* SnIn2Au2Pd3(11-20) surface (R3m, rhombohedral), thickness t = 6.6 Å: HSE06 hybrid DFT (remark: doubtful: it includes the strain energy of another functional's geometry) γ_surf 0.90 J/m2
* NbHf2VC4(010) surface (C2/m, monoclinic), thickness t = 7.9 Å: MACE-MPA-0 (machine-learned potential) γ_surf 2.72 J/m2
* SrYAgSe3 (P21/m), (100) surface, 8.0 Å film: SevenNet-l3i5 (machine-learned potential) γ_surf 0.65 J/m2
* Co2MgB2(100) surface (I4/mmm, tetragonal), thickness t = 3.4 Å: SevenNet-l3i5 (machine-learned potential) γ_surf 1.94 J/m2
* TaP(100) surface (I41md, tetragonal), thickness t = 5.0 Å: HSE06 hybrid DFT (remark: doubtful: it includes the strain energy of another functional's geometry) γ_surf 3.12 J/m2
* Ag2NaAsO4(100) surface (I-42m, tetragonal), thickness t = 9.9 Å: HISS (remark: doubtful: it includes the strain energy of another functional's geometry) γ_surf 0.67 J/m2
* AgPt(110) surface (P4/nmm, tetragonal), thickness t = 5.9 Å: HSE06 hybrid DFT (remark: doubtful: it includes the strain energy of another functional's geometry) γ_surf 1.41 J/m2
* Ni7Ge2Si(100) surface (I4/mmm, tetragonal), thickness t = 7.2 Å: DFT-LDA (remark: doubtful: it includes the strain energy of another functional's geometry) γ_surf 1.88 J/m2
* rock salt SrS(110) surface, thickness t = 8.4 Å: MACE-MPA-0 (machine-learned potential) γ_surf 0.79 J/m2
* Fe2NiGa (F-43m), (110) surface, 8.0 Å film: HSE06 hybrid DFT (remark: doubtful: it includes the strain energy of another functional's geometry) γ_surf 1.47 J/m2
* HfPo(11-20) surface (P63/mmc, hexagonal), thickness t = 3.7 Å: GGA-PBEsol γ_surf 0.78 J/m2
* Zn5Sc4Ca(101) surface (P4/mmm, tetragonal), thickness t = 9.9 Å: mBEEF (remark: doubtful: it includes the strain energy of another functional's geometry) γ_surf 1.39 J/m2